Calculated properties

When Cu4Cd2Si2TeSe7 [Cm] is calculated with PET-MAD-S 1.6 (machine-learned potential), the bulk modulus is 56 GPa.
We ran PBEsol on orthorhombic Cu1 Mn1 Pt3 [Cmcm, No. 63] (remark: not the ground state) and found that its bulk modulus is 224 GPa.
When tetragonal Fe1 In2 Se4 [I-42m, No. 121] is calculated with PET-OMat-S (machine-learned potential), the bulk modulus is 27 GPa.
When monoclinic Cs1 Te2 Ti1 [C2/c, No. 15] is calculated with HSE06, the bulk modulus is 11 GPa.
We ran PBEsol on Sc2CF2 MXene [P-3m1] and found that its bulk modulus is 52 GPa.
We ran PET-MAD-S 1.6 (machine-learned potential) on monoclinic In2 Mg5 Sn2 [C2/m, No. 12] and found that its bulk modulus is 44 GPa.
We ran MACE-MPA-0 (machine-learned potential) on orthorhombic Ba1 O7 Sb2 Sr1 [Amm2, No. 38] and found that its bulk modulus is 106 GPa.
When trigonal Ag1 Au2 Sr1 Zn2 [P-3m1, No. 164] is calculated with PBEsol, the bulk modulus is 72 GPa.
We ran PBEsol on Ca6SeTeS4 [C2] and found that its bulk modulus is 55 GPa.
We ran PET-MAD-S 1.6 (machine-learned potential) on tetragonal In1 S1 Se2 Y4 [I4/mmm, No. 139] and found that its bulk modulus is 75 GPa.
When monoclinic Al2 Ga2 In2 N5 P1 [C2, No. 5] is calculated with PET-OMat-S (machine-learned potential), the bulk modulus is 133 GPa.
We ran EAM (force field) on tetragonal Co1 Cu4 Pt5 [P4/mmm, No. 123] and found that its bulk modulus is 201 GPa.
When orthorhombic Al1 Co3 Ga3 Ir1 [Pmmm, No. 47] is calculated with r2SCAN (remark: doubtful: the cells may be in different spin or electronic states, so their differences needn't come from the stated change), the bulk modulus is 213 GPa.
We ran SevenNet-l3i5+D3(BJ) (machine-learned potential) on trigonal C6 N6 Pt1 Rb2 [P-31m, No. 162] and found that its bulk modulus is 16 GPa.
We ran PET-OMat-S (machine-learned potential) on orthorhombic As3 Ba4 La4 Sb1 [Amm2, No. 38] and found that its bulk modulus is 30 GPa.
When tetragonal Al2 Au1 Ti1 [P4/mmm, No. 123] is calculated with PBEsol, the bulk modulus is 136 GPa.